Calculated properties

baddeleyite-type (P21/c) Hf0.5Zr0.5O2 with 12.5% P substitution and 3.12% charge-compensating vacancies, both as a share of cation sites, σ = 0, single SQS configuration, Zr14Hf13P4O64 by DFT-r2SCAN (remark: not checked against measurements) -> one third of the trace of the optical dielectric tensor 4.44
P21/c monoclinic phase of HfO2 with Lu dopants at 18.8% of cation sites and charge-neutralizing O vacancies at 4.69% of sites, σ = 0, single SQS configuration, Hf26Lu6O61 by r2SCAN+rVV10 (remark: not checked against measurements) -> one third of the trace of the optical dielectric tensor 4.40
tetragonal P42/nmc ZrO2 with Al substituting 6.25% of the cation sites and charge-compensating vacancies on 1.56% of the O sites, in-plane lattice fixed to the polar phase's (111) plane at 0% biaxial strain, most stable orientation of this phase, one Zr30Al2O63 special quasirandom structure by DFT (LDA) (remark: not checked against measurements) -> one third of the trace of the optical dielectric tensor 5.44
Hf0.5Zr0.5O2 in the monoclinic P21/c phase with cation-site fractions of 6.25% Y and 6.25% Sc and a compensating O-site vacancy fraction of 3.12%, σ = 0, single SQS configuration, Hf14Zr14Y2Sc2O62 by DFT-HSE06 (remark: not checked against measurements) -> one third of the trace of the optical dielectric tensor 4.26